formula  symmetry  system  theory  remark  result
hydrogen-passivated Si(100)-2×1 surface with one hydrogen atom on each dimer atom  -  etch step H2O2(g) → H2O (near the surface, with no covalent bond to it) + O (on the site's neighbour Si and a further Si), with the surface's Si-Si and P-Si parted (the first reaction of H2O2 near the Si-Si back bond of (*Si)2(*SiH)SiH; doped with P; P in place of a subsurface Si, two bonds from the site), 1.18 nm² cell  HSE06-D3(BJ)//r²SCAN+rVV10  r2SCAN+rVV10 missed its lab check on barriers; a state is metallic, and so sensitive to the k-mesh; another bond may react more easily; for very heavy doping, and the dopant's effect is uncertain by about 0.1 eV; its electronic state is in doubt  activation barrier (from the adsorbed state) 0.53 eV; transition-state energy (relative to the separated reactants) 0.26 eV; reverse barrier 4.02 eV; overall barrier (largest rise from any state to a later one) 0.53 eV
InAlP2  P-4m2  Ni on In's site, in the growth that favours it most, with chemical potentials relative to the elements of -0.66 eV for Ni and -0.45 eV for In  r²SCAN with HSE06 band edges  not checked against measurements  formation energy with Fermi level at valence band top (charge 0) 1.94 eV; formation energy with Fermi level at valence band top (charge -1) 2.71 eV; formation energy with Fermi level at valence band top (charge -2) 4.57 eV; formation energy with Fermi level in mid gap 1.57 eV